DFT results

Ba2LaHfO6 [C2/m] | r2SCAN+D3(BJ)-ATM+SOC | density of states within about 0.4 eV of the Fermi energy 0.840 states/eV per atom
CrSb3S8 [R-3m] | vdW-DF-C09 | density of states within about 0.4 eV of the Fermi energy 0.286 states/eV per atom | near-EF spin polarization -12.25 % | largest single-site spin moment (m_max) 1.985 μB
La6As2SeS3 [C2/m, monoclinic] | MS-PBEl | density of states within about 0.4 eV of the Fermi energy 0.449 states/eV per atom
Ta3Nb4Rh (110) surface [P4/mmm, tetragonal], film thickness 6.9 Å | HISS | theoretical E_gap 0.00 eV
Cu2RuPtZn [C2, monoclinic] | DFT (PBEsol) | vL (polycrystal) 4.803 km/s | polycrystalline transverse sound velocity 2.216 km/s | Debye temperature from elastic constants 316.2 K
BeCd3S4 [P-43m, cubic], point defect Sb_S, 1 of 16 replaced | DFT (PBEsol) | total spin moment per cell 0.989 μB | largest single-site spin moment (m_max) 0.178 μB
PuSb [Fm-3m] | DFT (PBEsol) | cell length a 6.156 Å [experimental value: a = 6.24 Å]
CaAu2 [Imma, orthorhombic], neutral point defect Au_i, 24-atom simulation cell, Ca-rich chemical potentials | DFT (PBEsol) | E_form 1.53 eV
HfTaNb [P3m1, trigonal] | PBEsol+DMFT | largest long-lived d-shell local moment in the paramagnetic state 0.145 μB | largest unscreened (instantaneous) d-shell local moment 1.744 μB | quasiparticle mass enhancement factor m*/mb 1.051
β-Sr2SiO4, point defect K_Sr (8-fold site), 1 of 8 replaced | HSE06 hybrid DFT | theoretical largest energy gap near the Fermi level 4.587 eV | theoretical HOMO-LUMO gap 1.297 eV | total spin moment per cell 1 μB | largest single-site spin moment (m_max) 0.402 μB
CuFeSb (100) surface [P4/nmm, tetragonal], film thickness 3.8 Å | DFT (PBEsol) | work function φ 4.57 eV
FeCo2Pt3Ni2 [P4mm, tetragonal] | r2SCAN+rVV10 | magnetic moment 1.23 μB per atom